Calculated properties

[HSE] trigonal Na2Mg6C7O21 in No. 150: computed VBM–CBM gap = 6.79 eV
[GGA-PBEsol] tetragonal PdCo4S5 in No. 82: volume = 14.6 A^3/atom
[r²SCAN] orthorhombic MgAg2O2 in No. 39: crystal density = 6.62 g/cm^3, cohesive energy = 3.87 eV per atom, DOS at the Fermi level = 0.07 per eV per atom
[r²SCAN] tetragonal NbZrO4 in No. 109: B_0 = 223 GPa